{"compound": "Na5CuO2Te", "space_group": "P4/mmm", "system": "+3.6% shear strain between [100] and [001]", "method": "HSE06 hybrid DFT", "theoretical Eg (direct) [eV]": 2.921, "reciprocal of the direction-averaged inverse hole effective mass [mₑ]": 0.842, "total energy per atom referenced to zero strain [meV atom⁻¹]": 0.906, "τ [GPa]": 0.404}